Computed values

Compound	Space group	Functional	Energy of formation [eV/atom]
LaNi2As2	P4/nmm	r²SCAN	-0.9